When the aqueous equilibrium [Cd(HSO4)(H2O)5]⁺ ⇌ [Cd(SO4)(H2O)5] + H⁺ (ligand, in any protonation state: sulfate) is calculated with ωB97M-V/SMD//B3LYP-D4 with no outer waters and a literature proton hydration energy (remark: this method missed its lab check; the method's mean absolute error on like measurements is 4.1 log units), the pKa at 25 °C is -2.9 and the standard Gibbs energy of reaction at 25 °C is -16.5 kJ/mol.

We ran RPBE at r2SCAN's lattice on a pair made of a C monovacancy and an Al substitutional on Si in 4H-silicon carbide (4H polytype, charge -1, Cs symmetry) (remark: the ground state's spin is unsure) and found that its mean distance from Al to 3 C neighbours (for the defect's Al) is 1.997 Å.

When a Ge DB (Ge_2Si back-bonded) near SiO₂/relaxed Si₀.₂₅Ge₀.₇₅(001) (0.5 Å into the Si0.25Ge0.75 from interface 2, total charge 0, reaction: Ge• + HF → Ge-F + H) is calculated with RPBE + transition-state theory with a kT/h prefactor (remark: one path at one site in one model; the released atom ends up bonded, not free; not checked against measurements), the log10 of the zero-point-corrected forward rate per second (at 125 °C) is -0.4, the log10 of the zero-point-corrected forward rate per second (at 400 °C) is 5.3, the log10 of the zero-point-corrected reverse rate per second (at 125 °C) is -2.5 and the log10 of the zero-point-corrected reverse rate per second (at 400 °C) is 4.1.

We ran HSE06 on r2SCAN geometries on an O atom (bonded to 3 Ga; 2.39 Å from the defect) at interstitial H (charge +1; as a hydroxyl; nearest metals Ga at 2.3 Å, Ga at 2.4 Å, Ga at 2.7 Å, Ga at 2.9 Å and Ga at 3.1 Å) in a-Ga-Zn-O (cation ratio Ga:Zn = 5:1) (remark: such values missed their lab check; a learned potential made the glass) and found that its quadrupole coupling C_Q of ¹⁷O is 6.11 MHz.